DFT results

compound; space group; system; method; remark; result
zinc-blende GaAs; F-43m; B on Ga's site next to Cu on Ga's site, charge -2, atom: B with 4 As at 2.14 to 2.18 Å, part of the defect; HSE06 ΔSCF on r2SCAN geometries; "such values missed their lab check, which had only other elements; one k-point can split like atoms by about 0.3 eV"; B 1s core-level binding energy shift relative to substitutional B on the Ga site in charge state 0 -0.60 eV
β-Si3N4(0001) with 6.0 NH2 and 6.0 NH per nm²; -; "B atom (in BClH3N2; bonded to N and Cl, and to N of the surface) of the adsorbed product of the step N-BCl2* + N2H4 → N-BCl(NHNH2)* + HCl (earlier: BCl3 binds at N-H and loses Cl as HCl), coverage 0.67 per nm²"; PBEsol ΔSCF on r2SCAN+rVV10 geometries; "not checked against measurements; the product may have lower forms"; B 1s CLS relative to B coordinated to 3 Cl in an isolated BCl3 molecule -4.79 eV